When a Ga dangling bond (backed by three N) near the interface of SiO2 on the polar faces of Al0.25Ga0.75N (0.6 Å into the Al0.25Ga0.75N from interface 1, the metal face, (0001), of Al0.25Ga0.75N against SiO2, total charge 0, reaction: Ga• + H2O → Ga-OH + H) is calculated with HISS (remark: one path at one site in one model; the released atom ends up bonded, not free; not checked against measurements), the relative energy of the initial state (zero: separated neutral dangling bond and H₂O gas molecule) is -2.31 eV and the transition-state energy relative to the isolated neutral dangling bond and gas-phase H₂O is -0.30 eV.
When a threefold-coordinated Ge atom bonded to three Si atoms near the interface of strain-relaxed Si₀.₇₅Ge₀.₂₅(001) with SiO₂ (0.5 Å into the Si0.75Ge0.25 from interface 2, total charge 0, reaction: Ge• + H2O → Ge-OH + H) is calculated with LC-ωPBE (remark: one path at one site in one model; the released atom ends up bonded, not free; not checked against measurements), the relative energy of the initial state (zero: separated neutral dangling bond and H₂O gas molecule) is -0.07 eV and the transition-state energy relative to the isolated neutral dangling bond and gas-phase H₂O is 2.01 eV.
We ran LC-ωPBE on the •Ge≡Ge3 defect near the GeO₂/Ge(001) interface (1.5 Å into the Ge from interface 2, total charge 0, reaction: Ge• + H2O → Ge-OH + H) (remark: one path at one site in one model; not checked against measurements) and found that its relative energy of the initial state (zero: separated neutral dangling bond and H₂O gas molecule) is 0.02 eV.